First-principles data

PBEsol run on Pd5Pt (P4/mmm) finished: average DOS within approximately ±0.2 eV of the Fermi level = 2.075 states/eV per atom